DFT results

Q: What does r2SCAN give for Sc2AgAu3 [P4mm]?
A: The Sc 3d PDOS per atom integrated over occupied states is 1.9, the occupied Sc 3d band center relative to the Fermi level is -2.51 eV, the Ag 4d PDOS per atom integrated over occupied states is 9.8, the occupied Ag 4d band center relative to the Fermi level is -5.21 eV, the Au 5d PDOS per atom integrated over occupied states is 9.6 and the occupied Au 5d band center relative to the Fermi level is -4.95 eV.

Task: estimate the r2SCAN+rVV10 result for monoclinic MnAs2S4 [C2/m, No. 12].
Answer: nearest-neighbour bond length d(As–S) 2.26 Å and nearest-neighbour bond length d(Mn–S) 2.54 Å

Q: What does r2SCAN give for orthorhombic CsWAsO6 [Ima2, No. 46]?
A: The Bader partial charge averaged over Cs sites is 0.91 e, the Bader partial charge averaged over W sites is 3.15 e, the Bader partial charge averaged over As sites is 2.96 e and the Bader partial charge averaged over O sites is -1.17 e.

Q: What does r2SCAN+rVV10 give for monoclinic NaBiIn2Cl6 [P2_1/c, No. 14]?
A: The Cl 3p PDOS per atom integrated over occupied states is 5.5 and the band center ε_3p − E_VBM of occupied Cl states is -2.64 eV.

Q: What does r2SCAN give for tetragonal YAg4Zn2 [I4/mmm, No. 139]?
A: The intraband plasma frequency is 5.35 eV, the RMS Fermi velocity is 6.52 ×10⁵ m/s, the ρλ is 12.2 ×10⁻¹⁶ Ω m², the minimum plasma frequency is 5.17 eV, the maximum Drude plasma frequency is 5.45 eV and the electrical resistivity times electron mean free path (ρ·λ) for transport along the best axis is 11.7 ×10⁻¹⁶ Ω m².

Task: estimate the r2SCAN+rVV10 result for rhombohedral Ba2CoIr [R3m, No. 160].
Answer: Ba-5d N(EF) per eV per Ba atom 0.37, Co-3d N(EF) per eV per Co atom 0.48 and Ir-5d N(EF) per eV per Ir atom 0.38

Q: What does HSE06 give for monoclinic Hf3NiPd3As4 [Pm, No. 6]?
A: The calculated VBM–CBM gap is 0.00 eV.

Task: estimate the r2SCAN result for trigonal Ba3InSn8 [P3m1, No. 156].
Answer: CIELAB lightness L* 86, CIELAB a* (+ red, − green) 0.00, CIE b* -1 and chroma in the CIE L*a*b* colour space 1

Task: estimate the r2SCAN result for tetragonal SrMg2Pt2 [I4/mmm, No. 139].
Answer: elastic constant C11 107 GPa, elastic constant C12 48.5 GPa, elastic constant C13 63.4 GPa, elastic constant C33 132 GPa, elastic constant C44 30.8 GPa and elastic constant C66 37.4 GPa

Task: estimate the r2SCAN result for tetragonal Sc2RhAl8 [P4/mmm, No. 123].
Answer: Sc 3d PDOS per atom integrated over occupied states 2.2, occupied Sc 3d band center relative to the Fermi level -2.13 eV, Rh 4d PDOS per atom integrated over occupied states 8.6, occupied Rh 4d band center relative to the Fermi level -3.64 eV, Al 3p PDOS per atom integrated over occupied states 2.1 and occupied Al 3p band center relative to the Fermi level -3.63 eV

Q: What does r2SCAN give for monoclinic Sc2Pd3Zn4 [C2/m, No. 12]?
A: The bare intraband plasma frequency ħω_p is 4.36 eV, the minimum unscreened ħω_p over polarizations is 3.52 eV, the position of the lowest plasmon resonance is 12.84 eV, the plasmonic FOM (−Re ε/Im ε) at 633 nm is 0.22, the solar absorptance αs (opaque) is 41 % and the fraction of daylight transmitted by a 10-nm-thick film is 28 %.

Task: estimate the r2SCAN result for La6Pd5Pt [Immm].
Answer: reflectivity at 450 nm 48 %, reflectivity at 550 nm 53 %, reflectivity at 633 nm 48 % and reflectivity at 650 nm 48 %